DFT results

We ran transition-state theory on r²SCAN-D4//PBE0-D3(BJ) on the gas-phase reaction Ru(acac)3 + H2O → Ru(OH)(acac)2 + Hacac (acac: acetylacetonato) (remark: not checked against measurements; the saddle lies below the separated products; the barrier from the reactants' complex may be much higher) and found that its log10(k′/s⁻¹), with k′ the pseudo-first-order rate constant at 100 Pa co-reactant and 200 °C is -7.5, its log10(k′/s⁻¹), with k′ the pseudo-first-order rate constant at 100 Pa co-reactant and 300 °C is -5.8 and its log10(k′/s⁻¹), with k′ the pseudo-first-order rate constant at 100 Pa co-reactant and 400 °C is -4.6. We ran transition-state theory on r²SCAN-D4//PBE0-D3(BJ) on the gas-phase reaction Pd(acac)2 + HF → PdF(acac) + Hacac (acac: acetylacetonato) (remark: not checked against measurements; the saddle lies below the separated products; the barrier from the reactants' complex may be much higher) and found that its log10(k′/s⁻¹), with k′ the pseudo-first-order rate constant at 100 Pa co-reactant and 200 °C is -6.6, its log10(k′/s⁻¹), with k′ the pseudo-first-order rate constant at 100 Pa co-reactant and 300 °C is -3.5 and its log10(k′/s⁻¹), with k′ the pseudo-first-order rate constant at 100 Pa co-reactant and 400 °C is -1.4. When the gas-phase reaction ZnH2 + NH3 → ZnH(NH2) + H2 is calculated with transition-state theory on r²SCAN-D4//PBE0-D3(BJ) (remark: not checked against measurements; the barrier from the reactants' complex may be much higher), the log10(k′/s⁻¹), with k′ the pseudo-first-order rate constant at 100 Pa co-reactant and 200 °C is -5.1, the log10(k′/s⁻¹), with k′ the pseudo-first-order rate constant at 100 Pa co-reactant and 300 °C is -3.4 and the log10(k′/s⁻¹), with k′ the pseudo-first-order rate constant at 100 Pa co-reactant and 400 °C is -2.2. When the gas-phase reaction Sn(OiPr)4 + HF → SnF(OiPr)3 + iPrOH is calculated with transition-state theory on r²SCAN-D4//PBE0-D3(BJ) (remark: not checked against measurements; the saddle lies below the separated products; the reactants first form a complex; the barrier from the reactants' complex may be much higher; at the collision or kT/h limit), the log10(k′/s⁻¹), with k′ the pseudo-first-order rate constant at 100 Pa co-reactant and 200 °C is 6.9 and the log10(k′/s⁻¹), with k′ the pseudo-first-order rate constant at 100 Pa co-reactant and 300 °C is 6.9. We ran transition-state theory on CCSD(T)//PBE0-D3(BJ) on the gas-phase reaction SiMe3Cl + H2O → SiMe3(OH) + HCl (remark: not checked against measurements; the barrier from the reactants' complex may be much higher) and found that its log10(k′/s⁻¹), with k′ the pseudo-first-order rate constant at 100 Pa co-reactant and 200 °C is -9.7, its log10(k′/s⁻¹), with k′ the pseudo-first-order rate constant at 100 Pa co-reactant and 300 °C is -7.5 and its log10(k′/s⁻¹), with k′ the pseudo-first-order rate constant at 100 Pa co-reactant and 400 °C is -6.0. We ran transition-state theory on r²SCAN-D4//PBE0-D3(BJ) on the gas-phase reaction Ti(C5Me5)(OMe)3 + NH3 → Ti(C5Me5)(NH2)(OMe)2 + MeOH (remark: not checked against measurements; the saddle lies below the separated products; the barrier from the reactants' complex may be much higher) and found that its log10(k′/s⁻¹), with k′ the pseudo-first-order rate constant at 100 Pa co-reactant and 200 °C is -4.5, its log10(k′/s⁻¹), with k′ the pseudo-first-order rate constant at 100 Pa co-reactant and 300 °C is -3.4 and its log10(k′/s⁻¹), with k′ the pseudo-first-order rate constant at 100 Pa co-reactant and 400 °C is -2.6. When the gas-phase reaction Ga(NEtMe)3 + H2O → Ga(NEtMe)2(OH) + HNEtMe is calculated with transition-state theory on r²SCAN-D4//PBE0-D3(BJ) (remark: not checked against measurements; the saddle lies below the separated products; the reactants first form a complex; the barrier from the reactants' complex may be much higher), the log10(k′/s⁻¹), with k′ the pseudo-first-order rate constant at 100 Pa co-reactant and 200 °C is 5.7, the log10(k′/s⁻¹), with k′ the pseudo-first-order rate constant at 100 Pa co-reactant and 300 °C is 5.0 and the log10(k′/s⁻¹), with k′ the pseudo-first-order rate constant at 100 Pa co-reactant and 400 °C is 4.5. When the gas-phase reaction AlEt2Cl + HF → AlEtFCl + C2H6 is calculated with transition-state theory on r²SCAN-D4//PBE0-D3(BJ) (remark: not checked against measurements; the reactants first form a complex; the barrier from the reactants' complex may be much higher), the log10(k′/s⁻¹), with k′ the pseudo-first-order rate constant at 100 Pa co-reactant and 200 °C is 6.4, the log10(k′/s⁻¹), with k′ the pseudo-first-order rate constant at 100 Pa co-reactant and 300 °C is 5.8 and the log10(k′/s⁻¹), with k′ the pseudo-first-order rate constant at 100 Pa co-reactant and 400 °C is 5.4. We ran transition-state theory on ωB97M(2)//PBE0-D3(BJ) on the gas-phase reaction WBr5 + SiH4 → WHBr4 + SiH3Br (remark: not checked against measurements; spin-orbit coupling is treated only roughly) and found that its log10(k′/s⁻¹), with k′ the pseudo-first-order rate constant at 100 Pa co-reactant and 200 °C is -3.9, its log10(k′/s⁻¹), with k′ the pseudo-first-order rate constant at 100 Pa co-reactant and 300 °C is -2.8 and its log10(k′/s⁻¹), with k′ the pseudo-first-order rate constant at 100 Pa co-reactant and 400 °C is -1.9. We ran transition-state theory on CCSD(T)//PBE0-D3(BJ) on the gas-phase reaction GaH3 + HF → GaH2F + H2 (remark: not checked against measurements; the barrier from the reactants' complex may be much higher) and found that its log10(k′/s⁻¹), with k′ the pseudo-first-order rate constant at 100 Pa co-reactant and 200 °C is 0.9, its log10(k′/s⁻¹), with k′ the pseudo-first-order rate constant at 100 Pa co-reactant and 300 °C is 1.4 and its log10(k′/s⁻¹), with k′ the pseudo-first-order rate constant at 100 Pa co-reactant and 400 °C is 1.8. We ran transition-state theory on r²SCAN-D4//PBE0-D3(BJ) on the gas-phase reaction WO2Br2 + SiH4 → WO2HBr + SiH3Br (remark: not checked against measurements) and found that its log10(k′/s⁻¹), with k′ the pseudo-first-order rate constant at 100 Pa co-reactant and 200 °C is -8.9, its log10(k′/s⁻¹), with k′ the pseudo-first-order rate constant at 100 Pa co-reactant and 300 °C is -6.8 and its log10(k′/s⁻¹), with k′ the pseudo-first-order rate constant at 100 Pa co-reactant and 400 °C is -5.4. When the gas-phase reaction RuCp2 + NH3 → RuCp(NH2) + CpH is calculated with transition-state theory on r²SCAN-D4//PBE0-D3(BJ) (remark: not checked against measurements; the saddle lies below the separated products; the barrier from the reactants' complex may be much higher), the log10(k′/s⁻¹), with k′ the pseudo-first-order rate constant at 100 Pa co-reactant and 200 °C is -21.7, the log10(k′/s⁻¹), with k′ the pseudo-first-order rate constant at 100 Pa co-reactant and 300 °C is -16.1 and the log10(k′/s⁻¹), with k′ the pseudo-first-order rate constant at 100 Pa co-reactant and 400 °C is -12.3. When the gas-phase reaction Ga(OtBu)3 + HF → GaF(OtBu)2 + tBuOH is calculated with transition-state theory on PBE0-D3(BJ)//ωB97M-V (remark: not checked against measurements; the saddle lies below the separated products; the reactants first form a complex; the barrier from the reactants' complex may be much higher), the log10(k′/s⁻¹), with k′ the pseudo-first-order rate constant at 100 Pa co-reactant and 400 °C is 6.8. We ran transition-state theory on r²SCAN-D4//PBE0-D3(BJ) on the gas-phase reaction CoCp(C2H4)2 + H2 → CoH(C2H4)2 + CpH (remark: not checked against measurements; the products need a change of spin; oxidative addition wasn't searched) and found that its log10(k′/s⁻¹), with k′ the pseudo-first-order rate constant at 100 Pa co-reactant and 200 °C is -16.4, its log10(k′/s⁻¹), with k′ the pseudo-first-order rate constant at 100 Pa co-reactant and 300 °C is -12.7 and its log10(k′/s⁻¹), with k′ the pseudo-first-order rate constant at 100 Pa co-reactant and 400 °C is -10.1. We ran transition-state theory on ωB97M(2)//ωB97M-V on the gas-phase reaction Se(OtBu)2 + NH3 → Se(NH2)(OtBu) + tBuOH (remark: not checked against measurements; the barrier from the reactants' complex may be much higher) and found that its log10(k′/s⁻¹), with k′ the pseudo-first-order rate constant at 100 Pa co-reactant and 200 °C is -15.3, its log10(k′/s⁻¹), with k′ the pseudo-first-order rate constant at 100 Pa co-reactant and 300 °C is -12.3 and its log10(k′/s⁻¹), with k′ the pseudo-first-order rate constant at 100 Pa co-reactant and 400 °C is -10.1. We ran transition-state theory on ωB97M(2)//PBE0-D3(BJ) on the gas-phase reaction W(OtBu)6 + NH3 → W(NH2)(OtBu)5 + tBuOH (remark: not checked against measurements; the barrier from the reactants' complex may be much higher) and found that its log10(k′/s⁻¹), with k′ the pseudo-first-order rate constant at 100 Pa co-reactant and 200 °C is -20.0, its log10(k′/s⁻¹), with k′ the pseudo-first-order rate constant at 100 Pa co-reactant and 300 °C is -16.3 and its log10(k′/s⁻¹), with k′ the pseudo-first-order rate constant at 100 Pa co-reactant and 400 °C is -13.7.